Computed values

compound & system & method & remark & relaxation energy (charge +2, from the geometry of charge +1) [eV] & Huang Rhys factor (charge +2, from the geometry of charge +1) \\
\hline
monoclinic HfO$_2$ & H interstitial defect paired with a Sr substitutional on Hf, spin state with total moment 1 μB for defect charge +2 and 0 μB for defect charge +1, metastable form of the defect at charge +1 & DD-r2SCAN & from an extrapolated curve; such values missed their lab check & 1.28 & 42 \\